We ran HSE06 on r2SCAN+rVV10 geometries on cubic rocksalt (B1) Al₀.₈₃Sc₀.₁₇N with 2.08% indium substitution on the cation sublattice (zero stress, one Al₃₉Sc₈InN₄₈ special quasirandom structure (SQS)) (remark: this method missed its lab check) and found that its computed Eg (counting any defect levels) is 3.48 eV.